First-principles data

## gas-phase reaction BH2I → BH + HI
transition-state theory on ωB97M(2)//PBE0-D3(BJ) results
remark: not checked against measurements; the saddle lies below the separated products
log10 of the high-pressure rate constant in s⁻¹ (200 °C): -31.0
log10 of the high-pressure rate constant in s⁻¹ (300 °C): -23.0
log10 of the high-pressure rate constant in s⁻¹ (400 °C): -17.3

## gas-phase reaction Ga(OEt) → GaH + MeCHO
transition-state theory on ωB97M(2)//PBE0-D3(BJ) results
remark: not checked against measurements; the saddle lies below the separated products
log10 of the high-pressure rate constant in s⁻¹ (200 °C): -4.8
log10 of the high-pressure rate constant in s⁻¹ (300 °C): -1.4
log10 of the high-pressure rate constant in s⁻¹ (400 °C): 1.0

## gas-phase reaction InMe2(NHiPr) → InHMe2 + HN=CMe2
transition-state theory on PBE0-D3(BJ) results
remark: not checked against measurements
log10 of the high-pressure rate constant in s⁻¹ (200 °C): -0.3
log10 of the high-pressure rate constant in s⁻¹ (300 °C): 2.1
log10 of the high-pressure rate constant in s⁻¹ (400 °C): 3.8

## gas-phase reaction Hf(MeCp)(NMe2)3 → Hf(MeCp)H(NMe2)2 + MeN=CH2
transition-state theory on r2SCAN-D4//PBE0-D3(BJ) results
remark: not checked against measurements
log10 of the high-pressure rate constant in s⁻¹ (200 °C): -9.5
log10 of the high-pressure rate constant in s⁻¹ (300 °C): -5.7
log10 of the high-pressure rate constant in s⁻¹ (400 °C): -2.9

## gas-phase reaction BiH2(NiPr2) → BiH2(NHiPr) + propene
transition-state theory on r2SCAN-D4//PBE0-D3(BJ) results
remark: not checked against measurements
log10 of the high-pressure rate constant in s⁻¹ (200 °C): -12.2
log10 of the high-pressure rate constant in s⁻¹ (300 °C): -7.6
log10 of the high-pressure rate constant in s⁻¹ (400 °C): -4.4

## the gas-phase reaction Y(OtBu)3 → Y(OH)(OtBu)2 + Me2C=CH2
transition-state theory on r2SCAN-D4//PBE0-D3(BJ) results
remark: not checked against measurements
log10 of the high-pressure rate constant in s⁻¹ (200 °C): -15.2
log10 of the high-pressure rate constant in s⁻¹ (300 °C): -10.2
log10 of the high-pressure rate constant in s⁻¹ (400 °C): -6.7

## gas-phase reaction BMe2(NEtMe) → BMe2(NHMe) + C2H4
transition-state theory on r2SCAN-D4//PBE0-D3(BJ) results
remark: not checked against measurements
log10 of the high-pressure rate constant in s⁻¹ (200 °C): -23.3
log10 of the high-pressure rate constant in s⁻¹ (300 °C): -16.9
log10 of the high-pressure rate constant in s⁻¹ (400 °C): -12.3

## gas-phase reaction InH2(OiPr) → InH2(OH) + propene
transition-state theory on CCSD(T)//PBE0-D3(BJ) results
remark: not checked against measurements
log10 of the high-pressure rate constant in s⁻¹ (200 °C): -14.7
log10 of the high-pressure rate constant in s⁻¹ (300 °C): -9.7
log10 of the high-pressure rate constant in s⁻¹ (400 °C): -6.2

## the gas-phase reaction BiH2(OSiMe3) → BiH + SiMe3(OH)
transition-state theory on r2SCAN-D4//PBE0-D3(BJ) results
remark: not checked against measurements; the products need a change of spin
log10 of the high-pressure rate constant in s⁻¹ (200 °C): -3.5
log10 of the high-pressure rate constant in s⁻¹ (300 °C): -0.5
log10 of the high-pressure rate constant in s⁻¹ (400 °C): 1.5

## the gas-phase reaction Si(vinyl)F3 → SiHF3 + C2H2
transition-state theory on ωB97M(2)//PBE0-D3(BJ) results
remark: not checked against measurements
log10 of the high-pressure rate constant in s⁻¹ (200 °C): -29.6
log10 of the high-pressure rate constant in s⁻¹ (300 °C): -22.1
log10 of the high-pressure rate constant in s⁻¹ (400 °C): -16.8

## gas-phase reaction AlMe2(NEt2) → AlMe2(NHEt) + C2H4
transition-state theory on ωB97M-V//PBE0-D3(BJ) results
remark: not checked against measurements
log10 of the high-pressure rate constant in s⁻¹ (200 °C): -18.7
log10 of the high-pressure rate constant in s⁻¹ (300 °C): -13.0
log10 of the high-pressure rate constant in s⁻¹ (400 °C): -9.0

## the gas-phase reaction P(OiPr)3 → PH(OiPr)2 + Me2CO
transition-state theory on CCSD(T)//PBE0-D3(BJ) results
remark: not checked against measurements
log10 of the high-pressure rate constant in s⁻¹ (200 °C): -16.0
log10 of the high-pressure rate constant in s⁻¹ (300 °C): -10.9
log10 of the high-pressure rate constant in s⁻¹ (400 °C): -7.3

## gas-phase reaction Zr(NMe2)3(OtBu) → Zr(NMe2)3(OH) + Me2C=CH2
transition-state theory on PBE0-D3(BJ) results
remark: not checked against measurements
log10 of the high-pressure rate constant in s⁻¹ (200 °C): -14.2
log10 of the high-pressure rate constant in s⁻¹ (300 °C): -9.3
log10 of the high-pressure rate constant in s⁻¹ (400 °C): -5.8

## gas-phase reaction ZnMe(NHtBu) → ZnMe(NH2) + Me2C=CH2
transition-state theory on r2SCAN-D4//PBE0-D3(BJ) results
remark: not checked against measurements
log10 of the high-pressure rate constant in s⁻¹ (200 °C): -15.2
log10 of the high-pressure rate constant in s⁻¹ (300 °C): -10.2
log10 of the high-pressure rate constant in s⁻¹ (400 °C): -6.7

## gas-phase reaction HfCl3(NEtMe) → HfCl3(NHMe) + C2H4
transition-state theory on CCSD(T)//PBE0-D3(BJ) results
remark: not checked against measurements
log10 of the high-pressure rate constant in s⁻¹ (200 °C): -23.2
log10 of the high-pressure rate constant in s⁻¹ (300 °C): -16.8
log10 of the high-pressure rate constant in s⁻¹ (400 °C): -12.3

## gas-phase reaction SnEt2 → SnHEt + C2H4
transition-state theory on r2SCAN-D4//PBE0-D3(BJ) results
remark: not checked against measurements; the saddle lies below the separated products
log10 of the high-pressure rate constant in s⁻¹ (200 °C): 5.3
log10 of the high-pressure rate constant in s⁻¹ (300 °C): 6.7
log10 of the high-pressure rate constant in s⁻¹ (400 °C): 7.7

## gas-phase reaction As(nPr)3 → AsH(nPr)2 + propene
transition-state theory on PBE0-D3(BJ) results
remark: not checked against measurements
log10 of the high-pressure rate constant in s⁻¹ (200 °C): -15.0
log10 of the high-pressure rate constant in s⁻¹ (300 °C): -9.9
log10 of the high-pressure rate constant in s⁻¹ (400 °C): -6.3

## gas-phase reaction Hf(NHMe)(NMe2)3 → HfH(NMe2)3 + HN=CH2
transition-state theory on r2SCAN-D4//PBE0-D3(BJ) results
remark: not checked against measurements; the saddle lies below the separated products
log10 of the high-pressure rate constant in s⁻¹ (200 °C): -8.2
log10 of the high-pressure rate constant in s⁻¹ (300 °C): -4.5
log10 of the high-pressure rate constant in s⁻¹ (400 °C): -2.0

## the gas-phase reaction TeH(NMe2) → Te + HNMe2
transition-state theory on ωB97M-V//PBE0-D3(BJ) results
remark: not checked against measurements; the products need a change of spin
log10 of the high-pressure rate constant in s⁻¹ (200 °C): -2.8
log10 of the high-pressure rate constant in s⁻¹ (300 °C): -0.1
log10 of the high-pressure rate constant in s⁻¹ (400 °C): 1.9

## gas-phase reaction AlEtCl2 → AlHCl2 + C2H4
transition-state theory on r2SCAN-D4//PBE0-D3(BJ) results
remark: not checked against measurements
log10 of the high-pressure rate constant in s⁻¹ (200 °C): -3.1
log10 of the high-pressure rate constant in s⁻¹ (300 °C): -0.4
log10 of the high-pressure rate constant in s⁻¹ (400 °C): 1.6

## gas-phase reaction ZnCl(NMe2) → ZnHCl + MeN=CH2
transition-state theory on ωB97M-V//PBE0-D3(BJ) results
remark: not checked against measurements
log10 of the high-pressure rate constant in s⁻¹ (200 °C): -7.0
log10 of the high-pressure rate constant in s⁻¹ (300 °C): -3.3
log10 of the high-pressure rate constant in s⁻¹ (400 °C): -0.8

## the gas-phase reaction Ag(OEt) → AgH + MeCHO
transition-state theory on CCSD(T)//PBE0-D3(BJ) results
remark: not checked against measurements
log10 of the high-pressure rate constant in s⁻¹ (200 °C): 0.7
log10 of the high-pressure rate constant in s⁻¹ (300 °C): 2.9
log10 of the high-pressure rate constant in s⁻¹ (400 °C): 4.5

## the gas-phase reaction SiH3(iBu) → SiH4 + Me2C=CH2
transition-state theory on ωB97M-V//PBE0-D3(BJ) results
remark: not checked against measurements
log10 of the high-pressure rate constant in s⁻¹ (200 °C): -20.6
log10 of the high-pressure rate constant in s⁻¹ (300 °C): -14.8
log10 of the high-pressure rate constant in s⁻¹ (400 °C): -10.8

## gas-phase reaction TiEtCl3 → TiHCl3 + C2H4
transition-state theory on r2SCAN-D4//PBE0-D3(BJ) results
remark: not checked against measurements; the saddle lies below the separated products
log10 of the high-pressure rate constant in s⁻¹ (200 °C): -3.3
log10 of the high-pressure rate constant in s⁻¹ (300 °C): -0.5
log10 of the high-pressure rate constant in s⁻¹ (400 °C): 1.5